{"formula": "amorphous HfO₂ film surface with an areal OH density of 6.7/nm²", "case": "reaction C8H11O3Si* + H2O → C8H12O3Si + OH* at a full inhibitor layer of trimethoxy(phenyl)silane (bound by SiPh(OMe)3 + H* → SiC8H11O2* + CH4O; 2.5 per nm²), 1.19 nm² of surface per supercell", "xc": "r²SCAN+rVV10", "remark": "this method missed its lab check on layers' densities and losses; a higher saddle may lie on the way; an unconfirmed saddle; one patch of a glass that a learned potential made", "activation barrier (from the adsorbed state) [eV]": 1.09, "transition-state energy (relative to the separated reactants) [eV]": 0.28}